DFT results

## RbNaTeCl6 [P312], -2.4% uniaxial strain along [1-100]
DD-RSH-CAM results
calculated lowest direct bandgap: 5.513 eV

## HfSSe [P3m1], (0001) plane strained biaxially by -3%
HSE12s results
calculated lowest direct bandgap: 2.167 eV